## Pb2FeNbO6 (P4/mmm), +1.6% biaxial strain in the (001) plane
PBEsol results
remark: doubtful
energy relative to the unstrained cell: 5.123 meV/atom
mean in-plane stress, positive in tension: 4.483 GPa

## trigonal Sn2GeTe3 (P-3m1, #164), +2.4% shear, axes [1-100] and [0001]
PBEsol results
energy relative to the unstrained cell: 2.991 meV/atom
shear stress: 1.379 GPa

## stannite Cu2ZnSnSe4, -1.6% isotropic strain within the (001) plane
PBEsol results
energy relative to the unstrained cell: 2.784 meV/atom
mean in-plane stress, positive in tension: -1.191 GPa

## L10 PtZn, -2% isotropic strain within the (001) plane
PET-OMat-S (machine-learned potential) results
energy relative to the unstrained cell: 6.809 meV/atom
mean in-plane stress, positive in tension: -3.812 GPa

## tetragonal Ba2TiSnO6 (P4/mmm, #123), (100) plane strained biaxially by +1.6%, remaining dimensions unchanged
rigid-ion Morse (force field) results
energy relative to the unstrained cell: 7.370 meV/atom
mean in-plane stress, positive in tension: 5.253 GPa

## orthorhombic FeCoNi (Amm2, #38), (001) plane strained biaxially by +3%, remaining dimensions unchanged
PBEsol results
remark: doubtful
energy relative to the unstrained cell: 24.79 meV/atom

## rhombohedral Al2CS (R3m, #160), (0001) plane strained biaxially by -3%, remaining dimensions unchanged
PBEsol results
energy relative to the unstrained cell: 27.32 meV/atom
mean in-plane stress, positive in tension: -10.00 GPa

## wurtzite AlN, +1% isotropic strain within the (0001) plane
r2SCAN+D3(BJ) results
energy relative to the unstrained cell: 2.915 meV/atom
mean in-plane stress, positive in tension: 4.760 GPa

## hexagonal Cu6ZnGe (P-6m2, #187), -0.8% isotropic strain within the (0001) plane
PET-OMAD-S (machine-learned potential) results
energy relative to the unstrained cell: 1.119 meV/atom
mean in-plane stress, positive in tension: -1.864 GPa

## orthorhombic RuWO5 (Amm2, #38), +1.5% isotropic strain within the (100) plane
PET-OMat-S (machine-learned potential) results
energy relative to the unstrained cell: 8.331 meV/atom
mean in-plane stress, positive in tension: 6.240 GPa

## hexagonal Hf5ZrN6 (P-6m2, #187), (11-20) plane strained biaxially by -3.6%, remaining dimensions unchanged
MACE-MPA-0 (machine-learned potential) results
energy relative to the unstrained cell: 69.03 meV/atom
mean in-plane stress, positive in tension: -28.69 GPa

## rhombohedral ScInO3 (R32, #155), uniaxial [11-20] strain of -0.8%
PBEsol results
energy relative to the unstrained cell: 0.512 meV/atom
uniaxial stress, positive in tension: -1.515 GPa